First-principles data

Formula  Case  Method  Remark  Result
hexagonal ZnO (P63mc) with Ca substituting for 2.78% of the Zn atoms (1.2×10²¹ cm⁻³)  periodic array of neutral dopants, at the undoped r2SCAN lattice, no spin-orbit coupling  HSE06 on r²SCAN geometries  not checked against measurements  rms electron–impurity matrix element times supercell volume at momentum transfer 0.60 Å⁻¹, 1.05 eV from the band edge 46 eV Å³
monoclinic β-Ga2O3 (C2/m) with 4.17% of the Ga atoms replaced by Zr (1.6×10²¹ cm⁻³)  periodic array of neutral dopants, site beside 6 O, at the undoped r2SCAN lattice, site symmetry m, no spin-orbit coupling  HSE06 on r²SCAN geometries  not checked against measurements  rms electron–impurity matrix element times supercell volume at momentum transfer 0.67 Å⁻¹, 1.21 eV from the band edge 6 eV Å³
Ge (Fd-3m) doped with 0.781 at.% substitutional Si (3.4×10²⁰ cm⁻³)  periodic array of neutral dopants, at the undoped r2SCAN lattice, no spin-orbit coupling, conduction band edge taken at L  LAK on r²SCAN geometries  not checked against measurements  rms electron–impurity matrix element times supercell volume at momentum transfer 0.96 Å⁻¹, 0.02 eV from the band edge 14 eV Å³
hexagonal ZnO (P63mc) with Ca substituting for 6.25% of the Zn atoms (2.6×10²¹ cm⁻³)  periodic array of neutral dopants, at the undoped r2SCAN lattice, no spin-orbit coupling  TASK on r²SCAN geometries  not checked against measurements  rms electron–impurity matrix element times supercell volume at momentum transfer 0.60 Å⁻¹, 1.05 eV from the band edge 50 eV Å³